{"formula": "amorphous WN with one W atom replaced by Pt", "case": "mean of the per-site values", "xc": "RPBE on r2SCAN geometries", "remark": "not checked against measurements; a learned potential made the glass; some hops end in hardly any well; some hops differ from the host atom's; some hops don't start from their lowest state; only 2 sites gave a value; sites were chosen for an easy hop of the host's atom", "difference in vacancy-mediated diffusion activation energy from W self-diffusion, taken as barrier difference less vacancy binding energy [eV]": -0.16}
{"formula": "slab model of the monoclinic ZrO2 (-111) surface (P21/c, free-standing, 6 cation layers)", "case": "unpassivated slab, 1 Y in place of Zr and 1 interstitial H per 44 Å² in-plane cell, dopants in the topmost cation layer", "xc": "PBEsol on r2SCAN+rVV10 geometries", "remark": "not checked against measurements", "solution energy, taking up bixbyite Y2O3 and H2O and giving off monoclinic ZrO2 [eV per Y]": -1.427, "vacuum-level step change ΔΔE_vac (doped minus undoped, dopant side minus opposite side) [eV]": -0.82}
{"formula": "a shorted capacitor of polar (Pca21) Hf0.5Zr0.5O2 (001) between Ti-ended TiC(111) electrodes", "case": "8 cation planes thick, ordered alloy, rock-salt TiC strained to fit the film, abrupt single-domain model, polarization counted from cubic fluorite, polarized from bottom to top, with one O moved from the film's outermost layer into the electrode at the bottom interface, one per 79 Å², neutral cell", "xc": "r2SCAN+rVV10", "remark": "this method missed its lab check; an electrode reconstructed; the defect may be spread over several sites; the film became distorted at an interface", "O transfer energy from the film into the electrode [eV]": 1.01}
{"formula": "amorphous In-Ga oxide (In:Ga = 1:5)", "case": "Ga atom (bonded to 5 O; 3.95 Å from the defect) at an O vacancy holding one H (charge +1; as H on metal; the missing O was bonded to 1 In and 2 Ga; nearest metals Ga at 1.6 Å, In at 2.3 Å, Ga at 2.7 Å, Ga at 2.9 Å and Ga at 3.2 Å)", "xc": "LAK on r2SCAN geometries", "remark": "such values missed their lab check; a learned potential made the glass; includes a lasting rearrangement of the glass; the sign means little, as η is near 1", "⁷¹Ga NMR quadrupolar coupling parameter C_Q [MHz]": -7.3}
{"formula": "GaAs (gallium arsenide)", "case": "Mg_Ga-O_As complex, ground-state structure at each charge state q", "xc": "DFT (r2SCAN)", "acceptor ionization energy (0/−) [eV]": 0.93, "∂(ε(0/-1) − E_VBM)/∂P [meV/GPa]": -13, "∂(E_CBM − ε(0/-1))/∂P [meV/GPa]": 124}
{"formula": "bare monoclinic HfO2(001)", "case": "Cl atom (bonded to Hf, and to 2 Hf of the surface) of intact adsorbed HfCl4, coverage 0.95 per nm²", "xc": "PBEsol ΔSCF on r2SCAN+rVV10 geometries", "remark": "not checked against measurements; the surface is metastable, as it has a lower form; partly dissociated, with a bond stretched by over 18%; a bond of the surface opens", "Cl 2p3/2 core-electron binding energy shift (ΔCEBE) relative to Cl bound to Hf in an isolated HfCl4 molecule [eV]": -1.14}
{"formula": "the reaction cyclo[C(CH3)(SiI3)CHCHCHCH]* → cyclo[C(CH3)(SiI2)CHCHCHCH]* + I* on Si-terminated ZrSi2(021) (axes c < a < b)", "xc": "RPBE//rev-vdW-DF2", "remark": "not checked against measurements", "energy of reaction with all species adsorbed separately [eV]": -0.87}
{"formula": "MoO2Br2* → MoOBr2* + O* on Si-terminated Mo3Si(110) with 8.9 Si/nm² preadsorbed", "case": "simulation cell of 1.35 nm² in the surface plane", "xc": "rev-vdW-DF2", "remark": "this method missed its lab check on clean surfaces' barriers", "Ea from the adsorbed reactant [eV]": 0.35, "ETS − E(gas-phase reactant) [eV]": -2.33, "ETS(covered) − ETS(clean), both relative to the gas phase [eV]": 0.28}
{"formula": "H-terminated Si(100)-(2×1) (initially one H per dimer atom) with 1.7 H atoms per nm² replaced by Cl", "case": "recoil ejection of SiCl from the surface, recoil: 10.16 eV to whole SiCl, direction: outward normal, Si-Si bonds to surface: 3, depth of group's Si below highest atom: 1.95 Å, cell: 1.18 nm², temperature: 0 K, one trajectory", "xc": "r2SCAN molecular dynamics", "magnetic moment summed over the atomic spheres of the SiCl at 115.71 fs [μ_B]": 0.15, "magnetic moment summed over the atomic spheres of the SiCl at 150.91 fs [μ_B]": 0.27}
{"formula": "chlorine-assisted abstraction CH3OH* + Cl* → CH3O* + HCl* on Ru(0001) precovered with 5.9 Cl per nm²", "case": "simulation cell of 1.02 nm² in the surface plane", "xc": "harmonic transition-state theory on rev-vdW-DF2", "remark": "this method missed its lab check on clean surfaces' barriers; the saddle has no imaginary mode on a rigid slab; the barrier may be too low, as DFT didn't follow the whole path; DFT didn't follow the whole path; the saddle is mainly another motion than the bond's breaking", "log10(kf/s⁻¹) at 200 °C, per site at unit coverages": -4.1, "log10(kf/s⁻¹) at 300 °C, per site at unit coverages": -1.2, "log10(kf/s⁻¹) at 400 °C, per site at unit coverages": 0.8, "log10(k_rev/s⁻¹) at 300 °C, per site at unit coverages": 6.9}
{"formula": "amorphous mixed oxide of indium, gallium and zinc in the atomic proportions 3:2:1", "case": "O atom (bonded to 2 In and 1 Ga at 2.00 to 2.18 Å), quenched sample no. 8, free of defects", "xc": "LAK on r2SCAN geometries", "remark": "such values missed their lab check; a learned potential made the glass", "C_Q(¹⁷O) [MHz]": 4.59}
{"formula": "amorphous Ga-Zn oxide (Ga:Zn = 1:5)", "case": "H atom (neighbours Ga at 1.58 Å (which has 3 O), Zn at 1.76 Å (3 O); nearest O at 2.44 and 2.60 Å) at an O vacancy holding one H (charge 0; as H on metal; the missing O was bonded to 2 Ga and 1 Zn; nearest metals Ga at 1.8 Å, Ga at 1.8 Å, Zn at 1.9 Å, Zn at 3.3 Å and Zn at 3.4 Å)", "xc": "DFT (r2SCAN)", "remark": "a learned potential made the glass; it may ionize in a larger cell; this form is never the stable one in HSE06", "integrated s spin density within the atom's PAW sphere [electrons]": 0.026}